Simulation summary

BEEF-vdW gives a neutral Ni-on-Cd antisite in LuNi4Cd [F-43m] (24-atom cell) a DOS within ~0.4 eV of E$_{F}$ of 1.098 states/eV per atom.
SOGGA11 predicts that a neutral Ga-on-In antisite in InGaSSe [Pmn21] (32-atom cell, from the pure elements) (remark: doubtful: it includes the strain energy of another functional's geometry) has an E$_{form}$ of 0.16 eV.
WC gives the (001) surface of Ag3In [Pmmn] (15.3 Å film) a DOS within ~0.2 eV of E$_{F}$ of 0.274 states/eV per atom.
DFT-PBEsol gives a neutral Al-on-In antisite defect (site 1 of 2) in ordered In$_{0.5}$Ga$_{0.25}$Al$_{0.25}$P [P3m1] (32-site supercell, all Δμ = 0 relative to the elemental phases) an E$_{form}$ of -0.84 eV.
DFT-HSE06 predicts that the MnScGe (001) surface [I4/mmm] (thickness t = 6.7 Å) (remark: doubtful: the cells may be in different spin or electronic states, so their differences needn't come from the stated change) has a WF of 2.71 eV.
DFT-PBEsol predicts that substitutional Na on the Co site in Pt$_{3}$Co [Pm-3m] (1 in every 8 substituted) has an a of 3.842 angstrom, an average bond length at the dopant site (12 nearest neighbors) of 2.757 angstrom and a relative change in mean atomic volume of 0.958 %.
PET-OMat-S+D3(BJ) (machine-learned potential) gives a two-dimensional crystal of HfS$_{2}$Br$_{2}$ [C2/m] (N = 2 layers) an energy of cleavage of 0.26 J m⁻².
rVV10 predicts that SnWS$_{4}$ [Pmmn] (remark: without LO-TO splitting) has a maximum zone-center phonon frequency (no LO-TO splitting) of 377 cm-1.
DFT-HSE06 gives substitutional Cd on the Al site (10-fold site) in AlLa [Cmcm] (1 in every 16 substituted) (remark: doubtful) an energy of substitution of 0.47 eV.
HSE12 gives RuTiPb$_{2}$O$_{6}$ [Pm] (remark: doubtful: the k-mesh, or the interpolation on it, may be too coarse) a hole effective mass (harmonic mean over directions) of 0.711 mₑ.
PET-OMat-S (machine-learned potential) gives the IrRuMnGe (110) surface [F-43m] (thickness t = 8.5 Å) an E$_{surf}$ of 1.55 J m⁻².
DFT-r2SCAN predicts that a film, in (10-10) orientation, of Al$_{3}$IrNb$_{2}$ (thickness ≈ 9 Å, indices referred to the ordered cell, Co substituted for the outermost Al) (remark: doubtful: the cell isn't fully relaxed) has a WF of 4.11 eV.
PET-OMAD-S (machine-learned potential) gives Ga$_{2}$Au$_{2}$HfBa [P-6m2] a formation energy of -0.62 eV atom⁻¹.
r2SCAN+SOC predicts that Ag$_{2}$PtMg$_{6}$ [P-3m1] (remark: doubtful: it includes the strain energy of another functional's geometry) has a formation energy of -0.29 eV atom⁻¹.
DFT-PBEsol predicts that the ordered HgSe$_{0.2}$Te$_{0.8}$ (010) surface [Cm] (thickness t = 4.6 Å) has an EA of 3.80 eV.
DFT-HSE06 predicts that a two-dimensional crystal of TiWZr$_{2}$Te$_{8}$ [C2/m] (N = 2 layers) has a DOS within ~0.2 eV of E$_{F}$ of 0.475 states/eV per atom.
DSH gives C2NH8Br [P21/m] a theoretical largest eigenvalue gap in the neighborhood of the Fermi level of 8.202 eV and a theoretical highest occupied to lowest unoccupied eigenvalue gap of 8.202 eV.
DFT-PBEsol predicts that Ni2CuIn2 [P-3m1] has a lowest optical-branch frequency at the BZ center (negative for an imaginary mode) of 106.5 cm-1.
HSEsol predicts that the SnZnCa (001) surface [Pnma] (thickness t = 7.9 Å) (remark: doubtful: it includes the strain energy of another functional's geometry) has an E$_{surf}$ of 0.92 J m⁻².
DFT (LDA) predicts that RuSn8 [P-62m] has a DOS within ~0.4 eV of E$_{F}$ of 0.570 states/eV per atom.
TASK gives AgRu$_{5}$Y$_{6}$ [Immm] a theoretical band-gap energy of 0.00 eV.
SevenNet-l3i5 (machine-learned potential) predicts that RuCuGa2 [P4/mmm] (remark: doubtful: it relaxed to a cell whose proportions differ from the given one's by over 8%) has a K$_{0}$ of 109 GPa.
evGW0@PBEsol predicts that CdGeN$_{2}$ [Pna2$_{1}$] has a theoretical band-gap energy of 1.97 eV.
OFR2 predicts that a neutral Ir-site vacancy in Ir$_{3}$Ca$_{2}$O$_{8}$ [R-3m] (26-atom supercell) has a DOS within ~0.4 eV of E$_{F}$ of 0.667 states/eV per atom.